Compound & Space group & Method & Result \\
\hline
CoAlW2O8 & P-1 & r²SCAN+U & shortest W–O distance 1.79 angstrom; shortest Al–O distance 1.82 angstrom; shortest Co–O distance 1.97 angstrom \\
Mn3OF5 & P2/m & r²SCAN+U & shortest Mn–O distance 1.92 angstrom; shortest Mn–F distance 2.07 angstrom \\
KBeGaCl₄ & P2₁/m, #11 & r²SCAN+rVV10 & shortest Be–Cl distance 2.01 angstrom; shortest Ga–Cl distance 2.86 angstrom; shortest K–Cl distance 3.05 angstrom \\
Ba2Au5In3 & P-4m2 & DFT-r2SCAN & shortest Au–In distance 2.69 angstrom; dNN(Au–Au) 2.82 angstrom; dNN(In–In) 2.86 angstrom; shortest Ba–Au distance 3.49 angstrom \\
La4Pt6O19 & I23 & DFT-r2SCAN & shortest Pt–O distance 1.97 angstrom; shortest La–O distance 2.50 angstrom \\
C₉H₈CuN₄O₃ & P1̄, #2 & r²SCAN+rVV10 & shortest Cu–O distance 1.95 angstrom \\
Ti₃TaCo₂ & P4/mmm, #123 & DFT-r2SCAN & shortest Ti–Co distance 2.59 angstrom; shortest Ti–Ta distance 2.88 angstrom \\
AcCO & C2/m, #12 & DFT-r2SCAN & dNN(C–C) 1.25 angstrom; shortest Ac–O distance 2.49 angstrom \\
La12Ni2Ir5 & C2/m & DFT-r2SCAN & dNN(Ni–Ni) 2.66 angstrom; shortest La–Ir distance 2.67 angstrom; shortest La–Ni distance 2.77 angstrom \\
K₃Tm(PO₄)₂ & P2₁/m, #11 & DFT-r2SCAN & shortest P–O distance 1.53 angstrom; shortest Tm–O distance 2.21 angstrom; shortest K–O distance 2.58 angstrom \\
Ca₂Cu₃Zn & Fmmm, #69 & DFT-r2SCAN & dNN(Cu–Cu) 2.40 angstrom; shortest Cu–Zn distance 2.44 angstrom; shortest Ca–Cu distance 3.09 angstrom \\
K₂USi₆O₁₅ & C2/c, #15 & r²SCAN+U & shortest Si–O distance 1.59 angstrom; shortest U–O distance 2.22 angstrom; shortest K–O distance 2.72 angstrom \\
Na₂MnZr₂S₆ & C2/m, #12 & DFT-r2SCAN & shortest Zr–S distance 2.57 angstrom; shortest Mn–S distance 2.58 angstrom; shortest Na–S distance 2.86 angstrom \\
HfMn₆Al₆ & Imm2, #44 & DFT-r2SCAN & dNN(Mn–Mn) 2.48 angstrom; shortest Mn–Al distance 2.57 angstrom; shortest Hf–Al distance 2.93 angstrom \\
ScMn3Pt4 & Pmma & DFT-r2SCAN & shortest Mn–Pt distance 2.69 angstrom; shortest Sc–Pt distance 2.78 angstrom \\
SrIn₂CrF₈ & P1̄, #2 & r²SCAN+U & shortest Cr–F distance 1.94 angstrom; shortest In–F distance 2.12 angstrom; shortest Sr–F distance 2.41 angstrom \\
K₂CrSe₃ & C2/c, #15 & r²SCAN+rVV10 & shortest Cr–Se distance 2.31 angstrom; shortest K–Se distance 3.24 angstrom \\
C₂₈H₁₈Cl₆ & P1̄, #2 & r²SCAN+rVV10 & shortest C–H distance 1.08 angstrom; dNN(C–C) 1.34 angstrom; shortest C–Cl distance 1.74 angstrom \\
ScNb2Si2 & P4/mbm & DFT-r2SCAN & dNN(Si–Si) 2.43 angstrom; shortest Nb–Si distance 2.65 angstrom; shortest Sc–Si distance 2.73 angstrom \\
Ni₈Zn₂Sn & C2/m, #12 & DFT-r2SCAN & dNN(Ni–Ni) 2.41 angstrom; shortest Ni–Zn distance 2.46 angstrom; shortest Ni–Sn distance 2.56 angstrom \\
Ta₄ZnGaC₂ & P6̄m2, #187 & DFT-r2SCAN & shortest Ta–C distance 2.16 angstrom; shortest Ta–Ga distance 2.81 angstrom; shortest Ta–Zn distance 2.83 angstrom \\
Rh₂GaAl₈ & C2/m, #12 & DFT-r2SCAN & dNN(Al–Al) 2.43 angstrom; shortest Rh–Al distance 2.52 angstrom; shortest Ga–Al distance 2.61 angstrom \\
AgAu₈Ga₆ & R3̄, #148 & DFT-r2SCAN & shortest Au–Ga distance 2.57 angstrom; dNN(Au–Au) 2.84 angstrom; shortest Ag–Au distance 2.85 angstrom \\
Ni₁₄RhPt & Amm2, #38 & DFT-r2SCAN & dNN(Ni–Ni) 2.45 angstrom; shortest Ni–Pt distance 2.50 angstrom; shortest Ni–Rh distance 2.50 angstrom \\